We ran r2SCAN+rVV10 on the ligand transfer F* + Htfac → tfac* + HF (tfac = trifluoroacetylacetonate), which hands tfac to a top Si atom (originally bonded to 3 O and 1 F) on α-cristobalite SiO2(101) with 4.9 F per nm² (1.63 nm² cell) (remark: this method missed its lab check on barriers) and found that its forward activation barrier starting from the adsorbed reactant is 1.28 eV, its energy of the TS referenced to the separated reactants is 0.68 eV and its Ea,rev (from the adsorbed products) is 0.04 eV. We ran ωB97M-V//r2SCAN+rVV10 on the etch step (*N)SiF3 + HF(g) + H2O(g) → *NH + H2O(g) + SiF4(g) (HF breaking the last Si-N back bond, with H2O as the proton's relay; once the site has reacted with 2 HF; the site also has a dative bond) on β-Si3N4 (0001) slab with 6.0 surface NH2 and 6.0 surface NH per square nanometer (1.50 nm² supercell) (remark: r2SCAN+rVV10 missed its lab check on barriers; the reference surface relaxed to a lower form) and found that its forward activation barrier starting from the adsorbed reactant is 1.51 eV, its energy of the TS referenced to the separated reactants is 0.17 eV, its Ea,rev (from the adsorbed products) is 2.08 eV and its overall activation energy with desorption included, taken as the largest climb from any state to a later one is 1.51 eV. We ran rev-vdW-DF2//r2SCAN+rVV10 on the etch step (*Ge)Ge(OH)3 + HF(g) → *GeH + GeF(OH)3(g) (HF breaking the last Ge-Ge back bond) on Ge(111), with one H on each top Ge atom (1.25 nm² cell) (remark: r2SCAN+rVV10 missed its lab check on barriers) and found that its E(TS) − E(adsorbed reactants) is 1.89 eV, its ΔE‡ measured from the separated reactants is 1.30 eV and its reverse barrier height measured from the adsorbed product state is 1.32 eV. When the reaction Si3H8(g) → SiH(SiH3)2* + H* (dissociative adsorption) at two neighbouring top atoms (bare Si and bare Si) on Si(111) surface with all other surface sites capped by H (1.15 nm² supercell) is calculated with HSE06-D3(BJ)//r2SCAN+rVV10 (remark: r2SCAN+rVV10 missed its lab check on barriers; a lower path may exist), the surface reaction barrier from the adsorbed reactant, E_act is 0.14 eV, the apparent barrier referenced to separated reactants is -0.49 eV, the reverse reaction barrier is 2.48 eV and the Ea,overall (largest energy increase from any state to a later one) is 0.14 eV.